DFT results

crystal & case & functional & remark & result \\
\hline
ferroelectric Pca2_1 Hf0.5Zr0.5O2(001) film sandwiched between W(110) electrodes under short-circuit conditions & 8-cation-layer film, cation-ordered, strained bcc W electrodes matching the film, abrupt single domain, cubic fluorite taken as zero polarization, Ru in place of W in the top electrode's first plane, the top interface at the tail of P & PBEsol with a finer k-mesh on r2SCAN+rVV10 geometries & the same calculation in HSE06 missed its lab check & electron Schottky barrier height with polarization pointing away from the interface 1.69 eV; n-type Schottky barrier with polarisation pointing towards the interface 1.76 eV; φBp at the interface where P points from the electrode into the film 2.35 eV; hole Schottky barrier height with polarization pointing toward the interface 2.28 eV \\
interfacial In dangling bond backed by two P and one O, with H added, in Al2O3 on In-terminated InP(001) & interface 2: InP(001)/Al2O3, lower InP face, cation termination, 0.3 Å into InP & r2SCAN & one site in one model; the defect moves or rebonds away from this site; a lower structure may be missing; not checked against measurements & reaction energy ΔE of passivation by atom exchange with H2 molecules, for a Fermi level in the middle of the InP band gap (ΔE < 0 if exothermic) 0.39 eV \\